Computed values

GGA-PBEsol run on monoclinic La₂YLuO₆ [P2₁/c, No. 14], substitutional Ba impurity at the La site, sublattice concentration 1/8 finished: unit-cell edge length a = 5.842 Å, b = 6.015 Å, lattice parameter c = 10.23 Å, doped-site bond distance d_avg, averaged over the 6 nearest neighbours = 2.744 Å, per-atom volume change ΔV/V0 = 0.880 %
r²SCAN run on tetragonal Mn₃Al₄ [I4/mmm, No. 139] (remark: doubtful: the cells may be in different spin or electronic states, so their differences needn't come from the stated change) finished: electronic density of states near the Fermi level (within about 0.4 eV) = 0.545 states/eV per atom, spin polarization ratio near the Fermi energy = 7.42 %
HSE run on melilite-type Ba₂CuGe₂O₇ (100) surface, thickness t = 12.7 Å finished: specific surface energy = 1.53 J m⁻²
r²SCAN run on tetragonal Mn₂Co₄Ga₂C [I4/mmm, No. 139] (remark: doubtful: it relaxed to a cell whose proportions differ from the given one's by over 8%) finished: ΔEf = -0.20 eV atom⁻¹
SOGGA run on tetragonal Ba₂LaRh [P4/nmm, No. 129] (remark: doubtful: it includes the strain energy of another functional's geometry) finished: ΔEf = -0.23 eV atom⁻¹
HSE run on rhombohedral Na₂LiRh₃S₆ [R-3, No. 148] finished: Hill shear modulus = 40.18 GPa, modulus of elasticity (Hill average) = 102.5 GPa, energy relative to the composition-weighted average of LiRhS₂ and NaRhS₂ in their P-3m1 forms = 12.75 meV per atom, Hill-averaged Poisson ratio = 0.275, longitudinal acoustic velocity (polycrystalline average) = 5.376 km s⁻¹, aggregate shear-wave velocity VS = 2.994 km s⁻¹
r²SCAN+SOC run on orthorhombic Pd₅Sn (010) surface [Cmmm, No. 65], thickness t = 11.4 Å finished: WF = 4.81 eV
PET-OMat-S (machine-learned potential) run on tetragonal Rh₄CoNi₄ (110) surface [I4/mmm, No. 139], thickness t = 10.8 Å finished: specific surface energy = 2.26 J m⁻²
GGA-PBEsol run on cubic MoNi₇ [Fm-3m, No. 225], neutral Mo on the Ni site (next to 12 Ni), 32-atom simulation cell, Ni-rich chemical potentials finished: E_form = -0.85 eV
GGA-PBEsol run on orthorhombic Ir₃RuO₈ [Immm, No. 71] finished: incompressibility = 297 GPa
GGA-PBEsol run on CuGaSn3O8 [Cm], neutral O vacancy (site 2 of 6), 26-atom cell, from the pure elements finished: E_form = 2.80 eV
rev-vdW-DF2 run on 2H-cadmium(II) iodide, sheet, 1-layer finished: E_vac − E_VBM = 6.45 eV
GGA-PBEsol run on beta-Mn-type Mo₃Al₂C, substitutional Cd impurity at the Al site, sublattice concentration 1/8 finished: substitution energy = 0.93 eV
r²SCAN run on VW2B2 [P4/mbm] finished: unit-cell edge length a = 5.874 Å, lattice parameter c = 3.134 Å
GGA-PBEsol run on CaNi3Al2 [P6/mmm], Zr substituting for Ca, 1 in 6 finished: electronic density of states near the Fermi level (within about 0.4 eV) = 0.496 states/eV per atom
DFT-LDA run on fluorite-type platinum dialuminide, substitutional Cd impurity at the Pt site, sublattice concentration 1/16 finished: electronic density of states near the Fermi level (within about 0.4 eV) = 0.364 states/eV per atom
r²SCAN+D3(BJ) run on Nb2PdS6 [C2/m] finished: incompressibility = 48 GPa
r²SCAN run on tetragonal Ta₄Ir₅ [I4/mmm, No. 139] (remark: doubtful: the cell's symmetry or starting geometry may have kept it from a lower structure) finished: electronic density of states near the Fermi level (within about 0.4 eV) = 0.613 states/eV per atom
HSE run on orthorhombic HfSnGe₂O₈ [Imm2, No. 44] finished: unit-cell edge length a = 6.502 Å, b = 6.559 Å, lattice parameter c = 6.094 Å, volumetric mass density = 7.290 g cm⁻³, ⟨dNN⟩ = 1.904 Å, min. internuclear distance = 1.857 Å
vdW-DF-cx run on rhombohedral V₃Mo₄ [R-3, No. 148], substitutional W impurity at the Mo site (next to 2 Mo and 6 V), sublattice concentration 1/16 finished: electronic density of states near the Fermi level (within about 0.4 eV) = 0.749 states/eV per atom
r²SCAN run on rhombohedral ScHfN₂ (11-20) surface [R-3m, No. 166], thickness t = 7.9 Å finished: specific surface energy = 3.09 J m⁻²
HSE run on monoclinic SrAl₄O₇ (strontium dialuminate) [C2/c, No. 15], substitutional Na impurity at the Al site (site 1 of 2), sublattice concentration 1/8 finished: unit-cell edge length a = 13.27 Å, b = 9.173 Å, lattice parameter c = 5.499 Å, doped-site bond distance d_avg, averaged over the 4 nearest neighbours = 2.238 Å, per-atom volume change ΔV/V0 = 2.542 %
r²SCAN run on monoclinic InGaTeS [Pm, No. 6] (remark: doubtful: it includes the strain energy of another functional's geometry) finished: energy relative to the composition-weighted average of Ga₂TeS and In₂TeS in their R3m forms = 13.85 meV per atom
M06 run on Hg3Zn4Te7 [Cm], Cd substituting for Zn (site 4 of 4), 1 in 12 finished: calculated largest gap near EF = 1.459 eV, calculated occupied-unoccupied gap = 1.459 eV
OFR2 run on orthorhombic TaPt₂Pd (001) surface [Pmmn, No. 59], thickness t = 14.5 Å (remark: doubtful: it includes the strain energy of another functional's geometry) finished: specific surface energy = 1.97 J m⁻²
HSE run on tetragonal ZrTaSi (100) surface [P4/nmm, No. 129], thickness t = 5.7 Å finished: calculated bandgap energy = 0.00 eV
r²SCAN run on orthorhombic Zr₃Ir₂NiZnAl₂ (010) surface [Amm2, No. 38], thickness t = 12.2 Å finished: ⟨dNN⟩ = 2.596 Å, film thickness measured between the outermost atomic centers = 10.62 Å, min. internuclear distance = 2.450 Å
r²SCAN+D4 run on monoclinic Cd₆S₂Se₃Te [Cm, No. 8], substitutional Bi impurity at the Se site (site 2 of 3), sublattice concentration 1/9 finished: total spin moment per cell = 1 μB, highest spin moment of any atom = 0.224 μB
HSE run on tetragonal La₃PtTe₂ (100) surface [I4/mmm, No. 139], thickness t = 6.7 Å (remark: doubtful: it includes the strain energy of another functional's geometry) finished: specific surface energy = 0.76 J m⁻²
HSE run on monoclinic Mg₃CdZn₂S₆ [Cm, No. 8] finished: calculated bandgap energy = 3.06 eV
DFT-LDA run on MgMn2Zn3Se6 [P-62m] finished: magnetic moment = 0.83 Bohr magnetons per atom
r²SCAN run on trigonal MoN (molybdenum mononitride) [P3m1, No. 156], substitutional Ru impurity at the Mo site, sublattice concentration 1/18 finished: substitution energy = 1.51 eV